DFT results

Ba2CuO4 [I4/mmm], (001) surface, 6.4 Å film; mBEEF; WF 3.37 eV
Cs2LiAlCl6 [Fm-3m], Pb substituting for Al, 1 in 4; HSE06; calculated largest eigenvalue gap in the neighborhood of the Fermi level 4.457 eV; calculated energy of the lowest unoccupied state relative to the highest occupied state 0.825 eV; net spin magnetisation per cell 1 μB; max. atomic spin moment ms 0.258 μB
InSeF [C2/m], atomically thin sheet, 1 layer; rev-vdW-DF2; electron affinity 4.59 eV
Mg2VO3 [Immm], N substituting for O (site 2 of 2), 1 in 18; HSE06; calculated largest eigenvalue gap in the neighborhood of the Fermi level 2.239 eV; calculated energy of the lowest unoccupied state relative to the highest occupied state 0.000 eV
w-BN [P63mc], F substituting for N, 1 in 36; PBEsol; ΔE_sub 6.66 eV
ordered Hf₀.₆Ti₀.₄S₀.₄Se₁.₆ [C2/m], atomically thin sheet, 2 layers; r²SCAN+D3(BJ)-ATM; electron affinity 5.44 eV
Ta₂Nb₂CN [P3m1], (112̄0) surface plane, 4.7 Å film; r²SCAN+rVV10 (remark: doubtful); N(E) within ~0.2 eV of EF 0.697 states/eV per atom
MgZrPdAg [F4̄3m]; PET-MAD-S 1.6 (machine-learned potential) (remark: without LO-TO splitting); highest phonon wavenumber at q = 0 (without LO–TO splitting) 245 1/cm
MgLaCoAl₂ [P4/mmm]; revTPSS; N(E) within ~0.4 eV of EF 0.405 states/eV per atom
Ga₂Al₅N₇ [C2/m], (100) surface plane, 9.1 Å film; SCAN+rVV10 (remark: doubtful: the cells may differ in a second way, such as a distortion that only some of them made, so their differences needn't come from the stated change); electron affinity 2.78 eV
BaHfSe3 [Cmcm], (010) surface, 10.7 Å film; HISS+SOC; calculated bandgap energy 1.40 eV
La2AgP2O [C2/m], (110) surface, 8.0 Å film; PBEsol; electron affinity 2.50 eV
cadmium oxide (CdO) [P6₃/m], (101̄0) surface plane, 4.9 Å film; r²SCAN; ionisation energy 4.47 eV
MgCdHgTe₃ [Cm], (010) surface plane, 6.9 Å film; HSE06; ionisation energy 5.76 eV
Mo3VS7Te [Pm]; rVV10; N(E) within ~0.4 eV of EF 0.418 states/eV per atom
MgAgCl3 [R-3], (10-11) surface, 10.7 Å film; PBEsol; γ_surf 0.27 J m-2
Zn3Hg4STe6 [Cm]; r²SCAN; formation energy per atom -0.35 eV atom⁻¹
Fr₃Cu₃Sb₂ [R3̄m]; PBEsol; single-crystal elastic constant C33 38.28 GPa; single-crystal elastic constant C44 7.86 GPa; frequency of the highest optical mode at Γ in the computed cell 248.6 1/cm; Poisson's ratio from the Hill-averaged bulk and shear moduli 0.362; speed of sound (longitudinal, polycrystalline) 1.989 km s⁻¹; transverse acoustic velocity vT in polycrystalline form 0.924 km s⁻¹
CrFe₃Sb₄ [P3̄m1], (101̄0) surface plane, 10.2 Å film; TM; WF 4.56 eV
Ca3Y3P3Te2S [Cm]; GLLB-SC (remark: doubtful); electron band mass 0.35 m0
Ba₂GaIrN [P4/mmm, no. 123], bismuth substituting for iridium, 1-in-6 replacement; optB88-vdW; N(E) within ~0.4 eV of EF 0.644 states/eV per atom
ordered CaHf₀.₅Zr₀.₅Sb₂ [P2/m]; HSE06; N(E) within ~0.4 eV of EF 0.162 states/eV per atom
ordered Tl₂Cd₀.₅Hg₀.₅Se₂ [P2/m]; r²SCAN; formation energy per atom -0.37 eV atom⁻¹
Ti₂Cu₃Si [P6₃/mmc], (101̄0) surface plane, 4.2 Å film; HSEsol (remark: doubtful); WF 4.08 eV